DFT results

* ScAl3As4S16 (#82): LDA (remark: doubtful: the cell and its end members may not have kept one structure) ScAsS4–AlAsS4 mixing energy (I-4 endmembers as reference) 10.10 meV/atom